First-principles data

Calculations on In₃TeF₇ (Cm) with HSE06+D3(BJ) yield a calculated Eg of 3.28 eV.
With PBEsol, we obtain for SnSr₃Ba₃GeO₂ (R-3m) a formation energy from the elements of -1.43 eV atom⁻¹.
With PBEsol+D3(BJ), we obtain for Sn substituting for As in B2PAs (I-42d) (1 in 10) a calculated widest band gap in the vicinity of the Fermi level of 0.951 eV and a calculated E_LUMO − E_HOMO of 0.000 eV.
Calculations on the neutral S vacancy (V_S) (next to 2 Ag and 3 Cr) in TaCr₃Ag₂S₈ (P2/m) (simulation box of 28 atoms) with HSE06 (remark: not the ground state) yield a calculated widest band gap in the vicinity of the Fermi level of 1.059 eV, a calculated E_LUMO − E_HOMO of 1.059 eV, a total spin magnetic moment of the cell of 18 μ_B and a largest atomic spin magnetic moment of 3.110 μ_B.